Computed values

- cubic Sc2O3 in No. 206, free carriers (electrons): r2SCAN with spin–orbit coupling thermopower S with 1e+18 carriers/cm³ at 900 K -654 μV K⁻¹, thermopower S with 1e+19 carriers/cm³ at 900 K -456 μV K⁻¹, thermopower S with 1e+20 carriers/cm³ at 900 K -262 μV K⁻¹, thermopower S with 1e+21 carriers/cm³ at 900 K -94 μV K⁻¹